According to PBE0-D3(BJ)//ωB97X-D3(BJ), the gas-phase dissociative electron attachment e⁻ + nacnac → CH3NC(CH3)CHC(CH3)N⁻ + CH3 (parent molecule: the neutral radical of the N,N'-dimethyl-2,4-pentanediiminato ligand) (remark: not checked against measurements) has a thermodynamic energy threshold E_thr at 0 K of 1.19 eV. According to B2GP-PLYP-D3(BJ)//ωB97X-D3(BJ), dissociative electron attachment to gas-phase YCl2(SH) yielding Cl⁻ and YCl(SH) (remark: not checked against measurements) has a thermodynamic energy threshold E_thr at 0 K of 1.78 eV. At the CCSD(T)//ωB97X-D3(BJ) level, the gas-phase EI fragmentation pathway SnClI + e⁻ → SnI + Cl⁺ + 2e⁻ (remark: not checked against measurements) shows a thermodynamic energy threshold E_thr at 0 K of 16.68 eV. At the r2SCAN-D4//ωB97X-D3(BJ) level, the gas-phase dissociative electron attachment e⁻ + YH2(NH2) → YH(NH2)⁻ + H (remark: not checked against measurements) shows a thermodynamic energy threshold E_thr at 0 K of 2.35 eV. According to B2GP-PLYP-D3(BJ)//ωB97X-D3(BJ), the gas-phase dissociative ionization e⁻ + SiF2Br2 → SiFBr2 + F⁺ + 2 e⁻ (remark: not checked against measurements) has a thermodynamic energy threshold E_thr at 0 K of 23.91 eV. At the B2GP-PLYP-D3(BJ)//ωB97X-D3(BJ) level, the gas-phase dissociative ionization e⁻ + MoCl2(OMe) → MoCl(OMe) + Cl⁺ + 2 e⁻ (remark: not checked against measurements) shows a thermodynamic energy threshold E_thr at 0 K of 17.14 eV. According to B2GP-PLYP-D3(BJ)//ωB97X-D3(BJ), the gas-phase dissociative ionization e⁻ + GeF4(PMe3) → GeF4 + PMe3⁺ + 2 e⁻ (remark: not checked against measurements) has a thermodynamic energy threshold E_thr at 0 K of 8.56 eV. At the B2GP-PLYP-D3(BJ)//ωB97X-D3(BJ) level, dissociative electron attachment to gas-phase HfF2(NH2) yielding HfF(NH2)⁻ + F (remark: not checked against measurements) shows a thermodynamic energy threshold E_thr at 0 K of 6.35 eV. At the r2SCAN-D4//ωB97X-D3(BJ) level, dissociative electron attachment to gas-phase NiOCl yielding NiO⁻ + Cl (remark: not checked against measurements; a ground state's spin is unsure) shows a thermodynamic energy threshold E_thr at 0 K of 2.29 eV. According to r2SCAN-D4//ωB97X-D3(BJ), the gas-phase dissociative ionization e⁻ + TeMe(NHMe) → TeMe + NHMe⁺ (rearranged) + 2 e⁻ (remark: not checked against measurements) has a thermodynamic energy threshold E_thr at 0 K of 7.93 eV. According to B2GP-PLYP-D3(BJ)//ωB97X-D3(BJ), PCl4⁺ formation from gas-phase PCl5 (e⁻ + PCl5 → PCl4⁺ + Cl + 2e⁻) (remark: not checked against measurements) has a thermodynamic energy threshold E_thr at 0 K of 9.13 eV. At the B2GP-PLYP-D3(BJ)//ωB97X-D3(BJ) level, the gas-phase dissociative electron attachment e⁻ + GeCl3(dmae) → GeCl2(dmae) + Cl⁻ (dmae: 2-dimethylaminoethoxo) (remark: not checked against measurements) shows a thermodynamic energy threshold E_thr at 0 K of 0.05 eV. According to B2GP-PLYP-D3(BJ)//ωB97X-D3(BJ), the dipolar dissociation (DD) channel e⁻ + AgCl(N2) → Cl⁻ + [Ag(N2)]⁺ + e⁻ (gas phase) (remark: not checked against measurements) has a thermodynamic energy threshold E_thr at 0 K of 7.06 eV. According to CCSD(T)//ωB97X-D3(BJ), the gas-phase dissociative ionization e⁻ + SiMeBr3 → SiMeBr2⁺ + Br + 2 e⁻ (remark: not checked against measurements) has a thermodynamic energy threshold E_thr at 0 K of 11.08 eV. According to PBE0-D3(BJ)//ωB97X-D3(BJ), the gas-phase dissociative electron attachment e⁻ + ZnEt(NMe2) → ZnEt + NMe2⁻ (remark: not checked against measurements) has a thermodynamic energy threshold E_thr at 0 K of 2.34 eV. According to B2GP-PLYP-D3(BJ)//ωB97X-D3(BJ), the gas-phase dissociative ionization e⁻ + AlMe(NEtMe) → Al(NEtMe)⁺ + CH3 + 2 e⁻ (remark: not checked against measurements) has a thermodynamic energy threshold E_thr at 0 K of 9.34 eV.